[r2SCAN meta-GGA] tetragonal Rb4IO5 (I4): in-plane electron effective mass m*_ab = 5.8 m_0, electron effective mass along c = 2.3 m_0
[r2SCAN+rVV10] monoclinic TbErCl6 (C2): b-axis electron effective mass = 1.1 m_0, electron effective mass at 8° from [101] = 1.2 m_0, electron effective mass at 13° from [10−1] = 2.0 m_0
[r2SCAN+U] rhombohedral Ni2MnGeO6 (R3): in-plane electron effective mass m*_ab = 2.8 m_0, electron effective mass along c = 1.5 m_0
[r2SCAN meta-GGA] orthorhombic CaPdO3 (Cmcm): electron mass parallel to the a-axis = 0.81 m_0, b-axis electron effective mass = 1.0 m_0, electron effective mass along c = 5.0 m_0
[r2SCAN+rVV10] K2Cu2USe4 (C2/m): b-axis electron effective mass = 4.0 m_0, conduction-band effective mass along the [10−1] axis = 46 m_0
[r2SCAN meta-GGA] tetragonal K2SrOsO6 (I4/m): in-plane electron effective mass m*_ab = 1.1 m_0, electron effective mass along c = 0.86 m_0
[r2SCAN meta-GGA] Ba3SrRe2N6 (P-3m1): in-plane electron effective mass m*_ab = 1.4 m_0, electron effective mass along c = 18 m_0
[r2SCAN+rVV10] rhombohedral Tl3Sc3NpSe8 (R-3m): in-plane electron effective mass m*_ab = 2.9 m_0, electron effective mass along c = 37 m_0
[r2SCAN+rVV10] In2SeS2 (P-3m1): in-plane electron effective mass m*_ab = 0.23 m_0, electron effective mass along c = 0.38 m_0
[r2SCAN meta-GGA] TlP4N7 (Pmn21): electron mass parallel to the a-axis = 0.93 m_0, b-axis electron effective mass = 1.0 m_0, electron effective mass along c = 1.2 m_0
[r2SCAN+rVV10] rhombohedral Li3Ce3USe8 (R-3m): in-plane electron effective mass m*_ab = 4.2 m_0, electron effective mass along c = 42 m_0
[r2SCAN meta-GGA] Cs2HPO3 (Pnma): electron mass parallel to the a-axis = 1.1 m_0, b-axis electron effective mass = 1.9 m_0, electron effective mass along c = 3.7 m_0
[r2SCAN+rVV10] tetragonal ordered Sn0.5Si0.5Se2 (P-42c): in-plane electron effective mass m*_ab = 0.20 m_0, electron effective mass along c = 0.19 m_0
[r2SCAN meta-GGA] monoclinic Li3SmY2Se6 (C2/m): b-axis electron effective mass = 0.43 m_0, electron mass parallel to the a-axis = 0.43 m_0, out-of-plane (⊥ ab) electron effective mass m* = 0.54 m_0
[r2SCAN+rVV10] triclinic C5H6F6O2 (P1): electron effective mass at 15° from [1−11] = 0.85 m_0, electron effective mass at 17° from the a axis = 0.89 m_0, electron effective mass at 14° from [011] = 6.1 m_0
[r2SCAN+rVV10] monoclinic C14H10CdO6 (P2/c): m_e* (9° from a*) = 1.9 m_0, electron effective mass at 9° from the c axis = 4.0 m_0, b-axis electron effective mass = 11 m_0